Calculated properties

Q: What does r²SCAN give for Zn2ScGa3O8 (R-3m)?
A: The calculated bandgap is 3.26 eV.

Task: estimate the HSE06 result for Sc2SeS (R-3m).
Answer: calculated bandgap 0.00 eV

Task: estimate the RS-DDH result for Zn2PBr (I-42d) (-0.5% uniaxial strain along [001]).
Answer: calculated bandgap 2.99 eV

Task: estimate the HSE06 result for ZrNb2CN2 (Imm2).
Answer: calculated bandgap 0.00 eV

Q: What does HSE06 give for Sr2ScO3H (I4mm) (on the lattice of Sr2AlO3H)?
A: The calculated bandgap is 5.21 eV.

Task: estimate the HISS result for BaTa2O6 (P-31m) (+1.5% biaxial strain in the (11-20) plane).
Answer: calculated bandgap 6.73 eV
In the lab, unstrained BaTa2O6 (orthorhombic) shows a band gap of 4.1 eV.

Task: estimate the GGA-PBEsol result for CaB2HfO6 (R-3c).
Answer: calculated bandgap 5.08 eV

Q: What does r²SCAN give for HfSi5C6 (R3) (-1.5% biaxial strain in the (0001) plane)?
A: The calculated bandgap is 1.68 eV.

Q: What does HSE06 give for Ta3Sn (Cmcm)?
A: The calculated bandgap is 0.00 eV.
Experiment gives Ta3Sn (A15, Pm-3n) a band gap of 0 eV (a metal, no gap).

Q: What does DD-r²SCANH give for CsKNaSb (P-3m1) (-3% uniaxial strain along [11-20])?
A: The calculated bandgap is 1.38 eV.

Task: estimate the BEEF-vdW result for Cu2Pb3GeAs6 (P1).
Answer: calculated bandgap 0.00 eV

Task: estimate the WC result for SrAg2Te2 (I4/mmm).
Answer: calculated bandgap 0.45 eV

Task: estimate the r²SCAN+rVV10 result for GeBiSe3 (R-3).
Answer: calculated bandgap 0.62 eV

Task: estimate the PBEsol+SOC result for PtNi2Al (I-4m2).
Answer: calculated bandgap 0.00 eV

Q: What does HSE06 give for Sr4GeTeI2 (P2/m) (-3% uniaxial strain along [100])?
A: The calculated bandgap is 0.75 eV.

Q: What does PBEsol+DMFT give for NiPdZn2As2 (P-4m2) (-1.5% uniaxial strain along [100])?
A: The calculated bandgap is 0.00 eV.